crystal, symmetry, system, theory, remark, result
tetragonal WIr, P4/mmm, -, PBE+SOC, -, density of states within about 0.2 eV of the Fermi level 0.478 states/eV per atom; mean Fermi velocity 7.238 10⁵ m/s
Si4C3Ge, P-4m2, -, PBE+D3(BJ), -, density of states within about 0.2 eV of the Fermi level 0.173 states/eV per atom
trigonal AuCuSn2, P-3m1, -, DFT (r2SCAN), "doubtful: the k-mesh, or the interpolation on it, may be too coarse", density of states within about 0.2 eV of the Fermi level 0.320 states/eV per atom; mean Fermi velocity 11.63 10⁵ m/s
cubic Ta3Al, Pm-3n, -, rVV10, -, density of states within about 0.2 eV of the Fermi level 1.362 states/eV per atom
Pd2InP, Pmn21, -, DFT (r2SCAN), -, density of states within about 0.2 eV of the Fermi level 0.259 states/eV per atom
westerveldite (iron monoarsenide), -, "biaxially strained by +2.4% in the (010) plane, cell otherwise fixed", DFT (r2SCAN), doubtful, density of states within about 0.2 eV of the Fermi level 0.112 states/eV per atom
cubic Fe3ZnC, Pm-3m, "biaxially strained by +1.6% in the (001) plane, cell otherwise fixed", DFT (PBEsol), -, "density of states within about 0.2 eV of the Fermi level 0.717 states/eV per atom; spin polarisation near the Fermi level -73.84 %; largest spin moment on one atom 1.477 μB; energy relative to the unstrained cell 9.386 meV/atom; mean in-plane stress, positive in tension 8.708 GPa"
monoclinic Ti3PtSi4, Pm, -, DFT (PBE), -, density of states within about 0.2 eV of the Fermi level 0.633 states/eV per atom
orthorhombic InBPSb, Pmm2, -, DFT (PBEsol), -, density of states within about 0.2 eV of the Fermi level 0.454 states/eV per atom; mean Fermi velocity 6.846 10⁵ m/s
tetragonal Mn6ZnGeC2, P4/mmm, +1% [001] uniaxial strain, DFT-LDA, -, "density of states within about 0.2 eV of the Fermi level 0.854 states/eV per atom; spin polarisation near the Fermi level -19.38 %; largest spin moment on one atom 1.606 μB; energy relative to the unstrained cell 1.431 meV/atom; uniaxial stress, positive in tension 4.465 GPa"
Heusler LuAu2In, -, (001) in-plane biaxial strain of +3%, DFT (PBEsol), -, density of states within about 0.2 eV of the Fermi level 0.395 states/eV per atom; mean Fermi velocity 8.630 10⁵ m/s
hexagonal MoHfS4, P-6m2, -, DFT-LDA, doubtful, density of states within about 0.2 eV of the Fermi level 0.146 states/eV per atom
rhombohedral CuTlO2, R-3m, under 6 GPa pressure, optB88-vdW, -, density of states within about 0.2 eV of the Fermi level 0.879 states/eV per atom; mean Fermi velocity 2.450 10⁵ m/s; largest spin moment on one atom 0.000 μB
HgSnSe3, P3m1, +3.6% uniaxial strain along [11-20], PBEsol+D3(BJ), -, density of states within about 0.2 eV of the Fermi level 0.502 states/eV per atom
rhombohedral Si2GeSn, R3m, (10-10) in-plane biaxial strain of -3%, DFT (PBE), -, "density of states within about 0.2 eV of the Fermi level 0.087 states/eV per atom; energy relative to the unstrained cell 20.35 meV/atom; mean in-plane stress, positive in tension -4.424 GPa"
A15 V3Ge, Pm-3n, -, DFT-LDA, -, density of states within about 0.2 eV of the Fermi level 1.510 states/eV per atom